DFT results

r²SCAN+rVV10 predicts that the point defect Br_Se in MoSeTe [P-6m2] (on 1 of 8 sublattice sites) (remark: doubtful: it includes the strain energy of another functional's geometry) has a substitution energy of 0.93 eV. PBE predicts that the W3Ge2Si4(100) surface [C2/m] (8.0 Å slab) has a mean distance to the nearest neighbour of 2.593 Å, a distance between the film's outermost nuclei of 7.114 Å and a shortest distance between two atoms of 2.527 Å. r²SCAN gives the (010) surface of Fe3Co [Cmmm] (4.0 Å film) a calculated band gap of 0.00 eV. PBEsol gives the HfTi3N4(010) surface [C2/m] (4.6 Å slab) a surface energy of 3.12 J/m². PET-OMAD-S (machine-learned potential) predicts that a vanadium dopant on a tungsten site in C15 ZrW2 (on 1 of 16 sublattice sites) has a substitution energy of 0.13 eV. PBE+D3 predicts that the point defect Se_P (3-fold site) in Al5BN4P2 [P3m1] (on 1 of 8 sublattice sites) (remark: doubtful: it includes the strain energy of another functional's geometry) has a substitution energy of 1.37 eV. PBEsol gives PdNiSi2 [Pmn2_1] a lowest optical phonon at the zone centre (negative if imaginary) of 110.5 cm⁻¹. r²SCAN+D3(BJ) predicts that Ga2Al2As3P [Pm] (remark: doubtful: it includes the strain energy of another functional's geometry) has a formation energy of -0.53 eV per atom. PBE+D3(BJ) gives an ultrathin sheet of PtSSe [P-3m1] (4-layer-thick film) a cleavage energy of 0.61 J/m². PBE gives the ilmenite nickel titanate(0001) surface [R-3] (9.2 Å slab) a mean distance to the nearest neighbour of 1.871 Å, a distance between the film's outermost nuclei of 7.810 Å and a shortest distance between two atoms of 1.832 Å. HSE06@PBE gives the (010) surface of Li2GaAlO4 [C2/m] (5.7 Å film) an ionization potential of 7.45 eV. PBE gives the point defect Br_Se in PdTeSe [P3m1] (on 1 of 9 sublattice sites) a density of states within about 0.4 eV of the Fermi level of 0.451 states/eV per atom.